LDA gives In4GaB3Al2Sb10 in C2 (remark: doubtful: it includes the strain energy of another functional's geometry) an enthalpy of mixing ΔH_mix from the C2221 end members In2Ga2AlSb5 and In2B2AlSb5 of -15.53 meV/atom.